Calculated properties

Within HISS, a near-interface O vacancy in SiO2/Si3N4 (interface 2, depth 4.1 Å into a-SiO2, first shell of 2 Si, Fermi energy at the a-Si3N4 VBM, molecular O2 as reference) (remark: one site in one model; not converged with the cell's size; not checked against measurements) is found to have a formation energy (charge +2) of 2.46 eV and a formation energy (charge -1) of 9.21 eV.
Within B2GP-PLYP-D3(BJ)//ωB97X-D3(BJ), the gas-phase ion-pair formation e⁻ + MoCl2Br2 → MoClBr2⁺ + Cl⁻ + e⁻ (remark: not checked against measurements) is found to have a thermochemical threshold energy at 0 K of 8.63 eV.